Simulation summary

With DFT-r2SCAN, we obtain for Li2PdRh2O6 (space group C2/m) a formation energy of -1.18 eV per atom.

Calculations on Na2CdRhF8 (space group No. 65) with DFT-r2SCAN yield a formation energy of -2.35 eV per atom.

With DFT-r2SCAN, we obtain for PtAu8 (space group No. 139) a formation energy of 0.01 eV per atom.

With DFT-r2SCAN, we obtain for Ag2PtF6 (space group No. 136) a formation energy of -1.45 eV per atom.

With DFT-r2SCAN, we obtain for PrSiP3 (space group No. 33) a formation energy of -0.82 eV per atom.

With DFT-r2SCAN, we obtain for MnNi2Ir6 (space group P-1) a formation energy of -0.08 eV per atom.

Calculations on Rb3Ca2US6 (space group No. 12) with r2SCAN+rVV10 yield a formation energy of -1.93 eV per atom.

Calculations on NaLi2Bi3S6 (space group No. 12) with DFT-r2SCAN yield a formation energy of -0.85 eV per atom.

With DFT-r2SCAN, we obtain for TmSbO4 (space group No. 14) a formation energy of -2.68 eV per atom.

Calculations on LaMgCu2 (space group No. 194) with DFT-r2SCAN yield a formation energy of -0.15 eV per atom.

With DFT-r2SCAN, we obtain for Sr2ZnGa5 (space group No. 63) a formation energy of -0.44 eV per atom.

With r2SCAN+rVV10, we obtain for LaRhBi3 (space group No. 57) a formation energy of -0.63 eV per atom.

Calculations on Hf3GaN (space group No. 63) with DFT-r2SCAN yield a formation energy of -1.13 eV per atom.

Calculations on K3Pa2UN6 (space group No. 12) with DFT-r2SCAN yield a formation energy of -1.35 eV per atom.

Calculations on Sc5GaAl4 (space group No. 123) with DFT-r2SCAN yield a formation energy of -0.50 eV per atom.

With r2SCAN+rVV10, we obtain for K4Ce3S8 (space group No. 166) a formation energy of -1.80 eV per atom.

With r2SCAN+rVV10, we obtain for Na3Mn2PaTe6 (space group No. 12) a formation energy of -0.93 eV per atom.

Calculations on Sc10In3Sb3 (space group No. 189) with DFT-r2SCAN yield a formation energy of -0.74 eV per atom.

With r2SCAN+rVV10, we obtain for C18H28Br2O2 (space group No. 2) a formation energy of -0.18 eV per atom.

With DFT-r2SCAN, we obtain for Mg6AuAl2 (space group No. 189) a formation energy of -0.17 eV per atom.

Calculations on Zr6NiGe2 (space group No. 189) with DFT-r2SCAN yield a formation energy of -0.60 eV per atom.

Calculations on C17H18N2O2 (space group P-1) with r2SCAN+rVV10 yield a formation energy of -0.16 eV per atom.

With DFT-r2SCAN, we obtain for CuSnP2 (space group No. 122) a formation energy of -0.05 eV per atom.

Calculations on C2H6ClN5 (space group No. 19) with r2SCAN+rVV10 yield a formation energy of -0.06 eV per atom.